First-principles data

| Formula | Symmetry | System | Functional | Remark | Result |
|---|---|---|---|---|---|
| Hf(NMe2)4 adsorbed on bare α-MoO3(010) | - | not dissociated, surface concentration 0.77E14 cm-2 | r²SCAN+rVV10 | not checked against measurements; the gap nearly closes, so it's sensitive to the cell and method | adsorption energy (negative if bound) -1.86 eV |
| free-standing (101) slab of tetragonal (P42/nmc) Hf0.5Zr0.5O2 with 5 cation layers | - | 4 H2O adsorbed on each side of the slab per 45 Å² cell, Hf and Zr on alternating planes, indexed to a 3.6 × 3.6 × 5.2 Å bulk cell | r²SCAN+rVV10 | not checked against measurements; it may have no barrier to the lower form; only metastable | surface stress along the cell's 7.16 Å edge (positive if tensile) -1.51 N/m; surface stress perpendicular to the cell's 7.16 Å edge (positive if tensile) 1.04 N/m; magnitude of the shear surface stress along the cell's 7.16 Å edge 0.00 N/m |
| tantalum nitride | P-62m, #189 | bound F–vacancy pair, with the vacancy on the N site,, F neighboring 5 Ta, incl. N vacancy formation, μ_F from HF with H2 as product, μ_N from pure N | RPBE on rescaled r²SCAN geometries | not checked against measurements | solution energy (without zero-point energy) 4.95 eV; solution energy (with zero-point energy from r2SCAN) 4.89 eV |
| Re(0001) bearing 8.6 terrace O per nm² | - | etch step *ReO2 + *O → ReO3(g) (the Re is an adatom, and takes O from the terrace), surface unit cell of 1.05 nm² | r²SCAN+rVV10 | not checked against measurements; the open-shell product is less sure | reaction energy (to the separated products) 5.17 eV; desorption energy of the gaseous product 4.32 eV; desorption energy of the gaseous product (from its lowest adsorbed form found) 4.41 eV |